Task: estimate the ωB97M-V//ωB97X-D3(BJ) result for the gas-phase ion-pair formation e⁻ + RuOCl → RuCl⁺ + O⁻ + e⁻ (remark: not checked against measurements; a ground state's spin is unsure).
Answer: thermochemical onset at 0 K 11.20 eV

Task: estimate the ωB97M-V/C-PCM//B3LYP-D4 result for aq. HO₂⁻ oxidation of In(OH)₂(H₂O)-PH₂ (In-P bond, cluster model for InP) (microsolvated by 3 additional H2O, c(etchant) = 1 mol/L, oxidation in multiple steps) (remark: this method missed its lab check; B3LYP-D4 and ωB97M-V disagree, so the saddle may be misplaced; probably too high, as this functional overestimates saddles with a long O-O bond; the metal has fewer neighbors than in many solids, so may react far more easily than its film; the metal may hold too few waters; ωB97M-V's barriers on metals are below measured ones).
Answer: free energy of activation ΔG_act (25 °C, max. rise from reactants or any prior minimum) 120.0 kJ mol⁻¹ and log10 of the per-bond transition state theory rate in s⁻¹ at 25 °C in 1 M etchant -8.2